Computed values

[MS1] orthorhombic Hf3 Mg1 Pt2 [Pmc21], (110)-oriented surface, 7.8 Å thick: electronic DOS in a window of about ±0.2 eV centered on the Fermi energy = 0.829 states/eV per atom
[HSE12s] monoclinic Ag1 Cd1 In1 Se3 [Cm], (010)-oriented surface, 4.3 Å thick: IP = 6.1 eV
[MS-B86bl] tetragonal Ga2 La1 Pd1 Rh1 [I-4m2], Ag_Pd, 1 in every 5 substituted: electronic DOS in a window of about ±0.4 eV centered on the Fermi energy = 0.626 states/eV per atom
[MACE-MPA-0 (machine-learned potential)] orthorhombic Co4 Ni1 Ru1 [Amm2]: formation energy = 0.1 eV per atom